At the HSE06 level, ScHfN<sub>2</sub>(11-20) surface (#166) (thickness t = 7.9 Å) shows a theoretical band gap of 0.0 eV.
At the MS-B86bl level, the neutral V<sub>Ti</sub> defect in Ti<sub>3</sub>Nb<sub>3</sub>Ge<sub>2</sub>Si (#157) (27 atoms per supercell) shows a density of states within about 0.4 eV of the Fermi level of 0.457 states/eV per atom.
According to PBEsol, the Pt<sub>Ni</sub> defect in VNi<sub>3</sub>Se<sub>4</sub> (#215) (1 out of 12) has a lattice constant a of 5.355 Å, a mean distance from the doped site to its 4 nearest neighbours of 2.468 Å and a change in volume per atom of 1.618 %.
At the PBEsol level, the neutral V<sub>Sc</sub> defect (9-fold site) in Sc<sub>5</sub>Rh<sub>2</sub>Au (#69) (32 atoms per supercell) shows a density of states within about 0.4 eV of the Fermi level of 0.911 states/eV per atom.
At the PBEsol level, beta-AgAlO<sub>2</sub>(100) surface (thickness t = 5.3 Å) shows an electron affinity of 4.1 eV.
At the MACE-MPA-0+D3(BJ) (machine-learned potential) level, a two-dimensional crystal of Mo<sub>3</sub>S<sub>2</sub>Se<sub>4</sub> (#8) (2-layer) shows a cleavage energy of 0.6 J/m².
According to SG4, ordered ZnP<sub>0.5</sub>Sb<sub>0.75</sub>As<sub>0.75</sub> (#1) (remark: doubtful: it includes the strain energy of another functional's geometry) has a formation energy of 0.1 eV per atom.
According to PET-MAD-S 1.6 (machine-learned potential), Pd<sub>2</sub>Bi (#36) has a bulk modulus of 110 GPa.